First-principles data

Q: What does TASK give for C_i near SiO₂ on polar-face 4H-SiC (model 3) (a-SiO₂/4H-SiC(0001̄) (C face), interface 2, 0.6 Å into the a-SiO₂, q = +2: 1 C + 1 O neighbours, q = -2: 1 C + 1 H + 1 O + 1 Si neighbours) (remark: one site in one model; one charge is only metastable; includes a wider rearrangement of the stack; a charge may be bound only by the small cell; the same calculation in HSE06 missed its lab check)?
A: The (0/-1) charge transition level above the VBM of 4H-SiC is 3.53 eV.